Calculated properties

barbosalite (Fe3(PO4)2(OH)2) / DFT-HSE06 / computed bandgap: 1.8 eV
triclinic C24H20Mn3N10O10 (space group P-1) / r2SCAN+rVV10 / saturation magnetic polarisation Js: 0.086 T
tetragonal La3Sn2 (space group P4/mbm) / DFT-r2SCAN / N(EF) with SOC: 0.47 per eV per atom
tetragonal LaPtGeO (space group P4/nmm) / DFT-r2SCAN / avg. Bader vol. (La): 19.9 Å^3 / avg. Bader vol. (Pt): 22.4 Å^3 / avg. Bader vol. (Ge): 19.6 Å^3 / avg. Bader vol. (O): 13.8 Å^3